Crystal; Space group; System; Theory; Calculated direct band gap [eV]
orthorhombic IrAsTe; Pmn2_1, no. 31; (1 0 0) facet, 5.9 Å thin film; HSE06; 0.544